4H-SiC (P63mc) at a substitutional Be doping level of 7.6×10²⁰/cm³ (1.56% of C lattice sites), uncharged dopants in a regular array, each on a quasi-cubic site next to 4 silicon atoms, r2SCAN lattice as before doping, 3m symmetry at the dopant, SOC ignored by DFT-r2SCAN (remark: not checked against measurements; another form is close in energy, and other methods may prefer it; the valence band edge is ill-defined) -> majority-spin VB edge shift (doped − undoped), lowest split level -0.131 eV, spectral weight of the lowest level of the split valence band edge (majority spin) 71 %, dopant-induced shift ΔE of the second-lowest sublevel of the majority-spin valence-band edge 0.591 eV, host VBM character of the second-lowest VBM-derived majority-spin level 26 %
2H-phase MoTe2 (P63/mmc) with 1% N-for-Te substitution (dopant concentration 2.6×10²⁰ cm⁻³), non-SOC calculation, bulk layered phase, ordered array of charge-neutral dopants, undoped lattice constants from r2SCAN+rVV10 by TASK on r²SCAN+rVV10 geometries (remark: not checked against measurements; its carriers are neither clearly free nor bound; the valence band edge is ill-defined) -> shift of the lowest minority-spin VBM-derived level upon doping -0.111 eV, VBM spectral weight in the lowest of its split levels (minority spin) 57 %, dopant-induced shift ΔE of the second-lowest sublevel of the minority-spin valence-band edge 0.320 eV, minority-spin spectral weight carried by the second-lowest level arising from the splitting of the valence band maximum (VBM) 35 %
4H-SiC (P63mc) with Mn on 1.56% of the Si sites (7.6×10²⁰ cm⁻³), periodic array of neutral dopants, site beside 4 C (quasi-cubic), at the undoped r2SCAN lattice, site symmetry 3m, no spin-orbit coupling by LAK on r²SCAN geometries (remark: not checked against measurements; another form is close in energy, and other methods may prefer it) -> majority-spin VB edge shift (doped − undoped), lowest split level -0.078 eV, spectral weight of the lowest level of the split valence band edge (majority spin) 88 %, dopant-induced shift ΔE of the second-lowest sublevel of the majority-spin valence-band edge 1.393 eV, host VBM character of the second-lowest VBM-derived majority-spin level 8 %
ZnTe (F-43m) with 6.25% of the Zn atoms replaced by Cu (1.1×10²¹ cm⁻³), periodic dopant array, charge state q = 0, cell fixed to the undoped r2SCAN+rVV10 lattice, no SOC by TASK on r²SCAN geometries (remark: not checked against measurements) -> doping-induced shift of the lowest VBM-derived level -0.604 eV, lowest-sublevel spectral weight of the split valence band edge Ev 12 %, energy of the second-lowest VBM-derived level in the doped crystal relative to the undoped VBM 0.253 eV, spectral weight carried by the second-lowest component of the split valence band maximum 85 %